Simulation summary

Formula & Theory & Remark & E$_a$ for exchange with a surface atom [eV] \\
\hline
single W adatom on Cr-substituted Cu(111) (Cr in 1/4 of the top layer) & DFT (PBEsol) & not checked against measurements; functionals disagree on its spin; the added element's arrangement is assumed & 1.457 \\
a single Co adatom on Ta(110) with Ru in a quarter of its top layer & RPBE & not checked against measurements; may be too low, as the atom has already sunk at this saddle; the added element's arrangement is assumed & 0.663 \\
single Mo adatom on Pt-substituted Al(111) (Pt in 1/4 of the top layer) & r2SCAN+rVV10 & not checked against measurements; the adatom is metastable, as it's lower once it enters or rearranges the surface; it may sink or react before it hops; a lower route may have been missed; the added element's arrangement is assumed & 0.137 \\